Computed values

With r²SCAN, we obtain for Mg2Pd2AgZn5 in P4/mbm a spectral reflectance R(λ) at 450 nm of 68 %, a spectral reflectance R(λ) at 550 nm of 80 %, a spectral reflectance R(λ) at 633 nm of 82 % and a spectral reflectance R(λ) at 650 nm of 81 %.
Calculations on Pt2RuMg8 in No. 71 with r²SCAN yield a spectral reflectance R(λ) at 450 nm of 55 %, a spectral reflectance R(λ) at 550 nm of 60 %, a spectral reflectance R(λ) at 633 nm of 58 % and a spectral reflectance R(λ) at 650 nm of 59 %.
Calculations on AlGa4In3Ba2 in No. 115 with r²SCAN yield a spectral reflectance R(λ) at 450 nm of 64 %, a spectral reflectance R(λ) at 550 nm of 60 %, a spectral reflectance R(λ) at 633 nm of 59 % and a spectral reflectance R(λ) at 650 nm of 59 %.
With r²SCAN, we obtain for MoW3Nb4 in No. 47 a spectral reflectance R(λ) at 450 nm of 54 %, a spectral reflectance R(λ) at 550 nm of 53 %, a spectral reflectance R(λ) at 633 nm of 57 % and a spectral reflectance R(λ) at 650 nm of 59 %.
Calculations on RuNi8S8 in No. 225 with r²SCAN yield a spectral reflectance R(λ) at 450 nm of 58 %, a spectral reflectance R(λ) at 550 nm of 56 %, a spectral reflectance R(λ) at 633 nm of 56 % and a spectral reflectance R(λ) at 650 nm of 55 %.
With r²SCAN, we obtain for GaZn in No. 63 a spectral reflectance R(λ) at 450 nm of 85 %, a spectral reflectance R(λ) at 550 nm of 85 %, a spectral reflectance R(λ) at 633 nm of 83 % and a spectral reflectance R(λ) at 650 nm of 83 %.
With r²SCAN, we obtain for Ga4Zn4Sr3 in No. 71 a spectral reflectance R(λ) at 450 nm of 44 %, a spectral reflectance R(λ) at 550 nm of 53 %, a spectral reflectance R(λ) at 633 nm of 58 % and a spectral reflectance R(λ) at 650 nm of 58 %.
With r²SCAN, we obtain for Ir2TiCa in No. 123 a spectral reflectance R(λ) at 450 nm of 55 %, a spectral reflectance R(λ) at 550 nm of 49 %, a spectral reflectance R(λ) at 633 nm of 46 % and a spectral reflectance R(λ) at 650 nm of 46 %.
With r²SCAN, we obtain for Ni7Hf2 in No. 12 a spectral reflectance R(λ) at 450 nm of 52 %, a spectral reflectance R(λ) at 550 nm of 59 %, a spectral reflectance R(λ) at 633 nm of 63 % and a spectral reflectance R(λ) at 650 nm of 63 %.
With r²SCAN, we obtain for Sn3AgSc2 in No. 15 a spectral reflectance R(λ) at 450 nm of 57 %, a spectral reflectance R(λ) at 550 nm of 60 %, a spectral reflectance R(λ) at 633 nm of 60 % and a spectral reflectance R(λ) at 650 nm of 60 %.
Calculations on LaPt4Si12 in Im-3 with r²SCAN yield a spectral reflectance R(λ) at 450 nm of 44 %, a spectral reflectance R(λ) at 550 nm of 45 %, a spectral reflectance R(λ) at 633 nm of 40 % and a spectral reflectance R(λ) at 650 nm of 42 %.
Calculations on Ho2Ni2In in P4/mbm with r²SCAN yield a spectral reflectance R(λ) at 450 nm of 53 %, a spectral reflectance R(λ) at 550 nm of 56 %, a spectral reflectance R(λ) at 633 nm of 57 % and a spectral reflectance R(λ) at 650 nm of 57 %.
Calculations on Tb2RuB6 in Pbam with r²SCAN yield a spectral reflectance R(λ) at 450 nm of 45 %, a spectral reflectance R(λ) at 550 nm of 48 %, a spectral reflectance R(λ) at 633 nm of 47 % and a spectral reflectance R(λ) at 650 nm of 47 %.
Calculations on MgPt3Ga2 in P6/mmm with r²SCAN yield a spectral reflectance R(λ) at 450 nm of 58 %, a spectral reflectance R(λ) at 550 nm of 60 %, a spectral reflectance R(λ) at 633 nm of 61 % and a spectral reflectance R(λ) at 650 nm of 62 %.
Calculations on GaCu2AgTe4 in No. 121 with r2SCAN+rVV10 yield a spectral reflectance R(λ) at 450 nm of 23 %, a spectral reflectance R(λ) at 550 nm of 15 %, a spectral reflectance R(λ) at 633 nm of 4 % and a spectral reflectance R(λ) at 650 nm of 6 %.
With r²SCAN, we obtain for CdCu2Sc3 in No. 123 a spectral reflectance R(λ) at 450 nm of 38 %, a spectral reflectance R(λ) at 550 nm of 40 %, a spectral reflectance R(λ) at 633 nm of 46 % and a spectral reflectance R(λ) at 650 nm of 47 %.